NbVPt₂ in P4/mmm by HSE → calculated bandgap energy 0.00 eV
MgCuO₂ in Cmme, +3% [010] uniaxial strain by GGA-PBEsol → calculated bandgap energy 0.00 eV
HfSi₅C₆ in R3 by BLYP → mean atomic volume 11.6 Å³/atom
BaPdZn₂ in R3̄m, biaxially strained by +3.6% in the (0001) plane, cell otherwise fixed by GGA-PBEsol → electronic density of states near the Fermi level (within about 0.2 eV) 0.574 states/eV per atom, Fermi velocity averaged over the Fermi surface 5.165 10⁵ m/s, strain-induced change in total energy 28.96 meV/atom, mean in-plane stress σ_∥ (positive = tensile) 5.136 GPa